{"formula": "monoclinic PbGeBr2Cl2", "sg": "P21", "xc": "r²SCAN", "electronic permittivity": 4.95}
{"formula": "tetragonal TiMoH4", "sg": "P4/mmm", "xc": "GGA-PBEsol", "resistivity at 300 K [μΩ cm]": 18.8}
{"formula": "cubic Pd7Ag4Ge6", "sg": "Im-3m", "xc": "r²SCAN", "formation energy [eV/atom]": -0.23}
{"formula": "SiO2", "sg": "C2/m", "xc": "r2SCAN+rVV10", "magnetic moment [μB/atom]": 0.00}